1. isolated system of one neutral boron atom and one neutral neon atom, ΔE = E_pair − ΣE_atom, lowest electronic state identified: scalar-relativistic MP2 (remark: not checked against measurements) V(r = 2.2 Å) 0.274 eV, V(r = 2.4 Å) 0.135 eV, V(r = 2.6 Å) 0.061 eV
2. isolated system of one neutral strontium atom and one neutral ruthenium atom, ΔE = E_pair − ΣE_atom, lowest electronic state identified: scalar-relativistic ωB97M-V (remark: not checked against measurements) V(r = 0.8 Å) 504.7 eV, V(r = 0.9 Å) 308.0 eV, V(r = 1 Å) 187.3 eV, V(r = 1.1 Å) 114.8 eV, V(r = 1.2 Å) 70.74 eV, V(r = 1.3 Å) 43.40 eV
3. isolated system of one neutral cobalt atom and one neutral technetium atom, ΔE = E_pair − ΣE_atom, lowest electronic state identified: scalar-relativistic ωB97M-V (remark: not checked against measurements) V(r = 1.2 Å) 35.45 eV, V(r = 1.3 Å) 20.20 eV, V(r = 1.4 Å) 11.41 eV, V(r = 1.5 Å) 6.527 eV, V(r = 1.6 Å) 3.808 eV, V(r = 1.8 Å) 0.794 eV
4. an isolated pair of neutral Al and Si atoms, lowest electronic state found, relative to the separate atoms: scalar-relativistic PBE0 (remark: not checked against measurements) V(r = 0.9 Å) 72.20 eV, V(r = 1 Å) 49.31 eV, V(r = 1.1 Å) 34.60 eV, V(r = 1.2 Å) 24.56 eV, V(r = 1.3 Å) 17.23 eV, V(r = 1.4 Å) 11.57 eV
5. isolated system of one neutral boron atom and one neutral lanthanum atom, ΔE = E_pair − ΣE_atom, lowest electronic state identified: scalar-relativistic r2SCAN (remark: not checked against measurements; r2SCAN's free La atom has a configuration that isn't the lowest in CCSD(T)) V(r = 0.8 Å) 132.3 eV, V(r = 0.9 Å) 85.21 eV, V(r = 1 Å) 54.17 eV, V(r = 1.1 Å) 33.52 eV, V(r = 1.2 Å) 20.13 eV, V(r = 1.3 Å) 11.69 eV
6. isolated system of one neutral carbon atom and one neutral arsenic atom, ΔE = E_pair − ΣE_atom, lowest electronic state identified: scalar-relativistic MP2 (remark: not checked against measurements) V(r = 0.9 Å) 52.48 eV, V(r = 1 Å) 30.46 eV, V(r = 1.1 Å) 16.04 eV, V(r = 1.2 Å) 6.889 eV, V(r = 1.3 Å) 1.369 eV, V(r = 1.4 Å) -1.636 eV
7. an isolated pair of neutral P and Sn atoms, lowest electronic state found, relative to the separate atoms: scalar-relativistic CCSD(T) (remark: not checked against measurements) V(r = 0.6 Å) 818.8 eV, V(r = 0.7 Å) 499.2 eV, V(r = 0.8 Å) 300.6 eV, V(r = 0.9 Å) 184.9 eV, V(r = 1 Å) 117.6 eV, V(r = 1.1 Å) 76.88 eV
8. isolated system of two neutral mercury atoms, ΔE = E_pair − ΣE_atom, lowest electronic state identified: scalar-relativistic Hartree-Fock (remark: not checked against measurements) V(r = 0.45 Å) 8317.8 eV, V(r = 0.5 Å) 5788.0 eV, V(r = 0.6 Å) 3049.9 eV, V(r = 0.7 Å) 1729.8 eV, V(r = 0.8 Å) 1024.5 eV, V(r = 0.9 Å) 629.3 eV
9. isolated system of one neutral germanium atom and one neutral rhenium atom, ΔE = E_pair − ΣE_atom, lowest electronic state identified: scalar-relativistic ωB97M-V (remark: not checked against measurements; lacks spin-orbit coupling, which matters here) V(r = 1.6 Å) 10.70 eV, V(r = 1.8 Å) 2.187 eV, V(r = 2 Å) -1.092 eV, V(r = 2.2 Å) -2.015 eV
10. isolated system of one neutral chromium atom and one neutral tin atom, ΔE = E_pair − ΣE_atom, lowest electronic state identified: scalar-relativistic PBE0 (remark: not checked against measurements) V(r = 2.2 Å) -0.117 eV, V(r = 2.4 Å) -0.928 eV
11. isolated system of one neutral bromine atom and one neutral lead atom, ΔE = E_pair − ΣE_atom, lowest electronic state identified: scalar-relativistic LDA (remark: not checked against measurements; lacks spin-orbit coupling, which matters here) V(r = 1.1 Å) 159.7 eV, V(r = 1.2 Å) 103.8 eV, V(r = 1.3 Å) 68.09 eV, V(r = 1.4 Å) 44.56 eV, V(r = 1.5 Å) 28.72 eV, V(r = 1.6 Å) 17.91 eV
12. isolated system of one neutral oxygen atom and one neutral tungsten atom, ΔE = E_pair − ΣE_atom, lowest electronic state identified: scalar-relativistic Hartree-Fock (remark: not checked against measurements) V(r = 0.2 Å) 9267.6 eV, V(r = 0.25 Å) 5673.4 eV, V(r = 0.3 Å) 3684.0 eV, V(r = 0.35 Å) 2457.2 eV, V(r = 0.4 Å) 1688.5 eV, V(r = 0.45 Å) 1197.2 eV
13. isolated system of one neutral yttrium atom and one neutral bismuth atom, ΔE = E_pair − ΣE_atom, lowest electronic state identified: scalar-relativistic CCSD(T) (remark: not checked against measurements; lacks spin-orbit coupling, which matters here) V(r = 2 Å) 5.402 eV, V(r = 2.2 Å) 0.899 eV, V(r = 2.4 Å) -1.157 eV, V(r = 2.6 Å) -1.896 eV
14. an isolated pair of neutral Hf and Ir atoms, lowest electronic state found, relative to the separate atoms: scalar-relativistic PBE0 (remark: not checked against measurements; lacks spin-orbit coupling, which matters here) V(r = 1.8 Å) -2.573 eV, V(r = 2 Å) -5.361 eV
15. isolated system of one neutral strontium atom and one neutral lanthanum atom, ΔE = E_pair − ΣE_atom, lowest electronic state identified: scalar-relativistic r2SCAN (remark: not checked against measurements; r2SCAN's free La atom has a configuration that isn't the lowest in CCSD(T)) V(r = 1.8 Å) 14.26 eV, V(r = 2 Å) 6.563 eV, V(r = 2.2 Å) 2.835 eV, V(r = 2.4 Å) 1.092 eV, V(r = 2.6 Å) 0.236 eV, V(r = 2.8 Å) -0.267 eV
16. isolated system of one neutral molybdenum atom and one neutral rhenium atom, ΔE = E_pair − ΣE_atom, lowest electronic state identified: scalar-relativistic Hartree-Fock (remark: not checked against measurements; lacks spin-orbit coupling, which matters here) V(r = 1.8 Å) 6.222 eV, V(r = 2 Å) 3.230 eV